DFT results

Calculations on calcium cyanamide (CaCN2) in R-3m, No. 166 with DFT-r2SCAN yield a directionally averaged hole effective mass (harmonic mean) of 0.870 m_0.
With DFT (LDA), we obtain for hexagonal potassium antimonide (remark: doubtful) a directionally averaged hole effective mass (harmonic mean) of 1.270 m_0.
With PBE+D3(BJ), we obtain for indium phosphide (InP) (uniaxially strained by +2.4% along [111], zero transverse strain) a directionally averaged hole effective mass (harmonic mean) of 0.100 m_0. Measurements on unstrained InP (F-43m) find a hole mass of 0.56 m_e (300 K).
With PBE+D3, we obtain for zinc-blende ZnS in F-43m, No. 216 a directionally averaged hole effective mass (harmonic mean) of 0.380 m_0. Experiment gives it a hole mass of 0.59 m_e (zincblende, 300 K).
Calculations on cadmoselite (cadmium selenide) (at 1 GPa) with DFT-PBEsol yield a directionally averaged hole effective mass (harmonic mean) of 0.170 m_0. In experiments on CdSe (P63mc) at ambient pressure, the hole mass is 0.6 m_e.
With DFT-PBE, we obtain for ScAl2N3 in P3m1, No. 156 (under uniaxial strain of +1% in the [0001] direction) (remark: doubtful) a directionally averaged hole effective mass (harmonic mean) of 1.780 m_0.
Calculations on TiSiC2 in R3m, No. 160 with DFT-PBEsol yield a directionally averaged hole effective mass (harmonic mean) of 1.373 m_0, a modulus of rigidity (Hill average) of 64.17 GPa, a VRH-averaged elastic modulus E of 173.0 GPa, an elastic stiffness constant C11 of 349.7 GPa and an elastic stiffness constant C12 of 112.9 GPa.
Calculations on MgZnSe2 in R-3m, No. 166 with WC (remark: doubtful) yield a directionally averaged hole effective mass (harmonic mean) of 0.564 m_0.